compound, system, method, minimum H–W interatomic distance in charge state 0 [angstrom]
2H-tungsten diselenide, H interstitial (H(i)), HSE06, 1.83